DFT results

an O vacancy near the interface of amorphous SiO2 on amorphous InGaZnO4 (model 2), 5.4 Å into the amorphous SiO2 from interface 1, total charge 0, reaction: Si-Si + HCl → Si-Cl + H-Si
functional: HSE
remark: one path at one site in one model; may include a change elsewhere in the stack; not checked against measurements
energy of the reaction-path starting point relative to the neutral site and HCl at infinite separation: 0.13 eV
energy of the transition state with respect to the neutral site plus free HCl: 1.89 eV
final-state energy relative to the isolated neutral site and gas-phase HCl: 0.40 eV

a regular Si-Si bond near the interface of SiO2 on Si0.75Ge0.25(001) strained to Si, 1.6 Å into the Si0.75Ge0.25 from interface 1, total charge 0, reaction: Si-Si + HCl → Si-Cl + H-Si
functional: HSE
remark: one path at one site in one model; not checked against measurements
energy of the reaction-path starting point relative to the neutral site and HCl at infinite separation: 0.77 eV
final-state energy relative to the isolated neutral site and gas-phase HCl: 1.26 eV